First-principles data

We ran PET-OMAD-S (machine-learned potential) on Sr4PN3 (space group Cm) (remark: doubtful: the cell and its end members may not have kept one structure) and found that its energy of mixing from SrN and SrP in the C2/m structure is 12.03 meV/atom.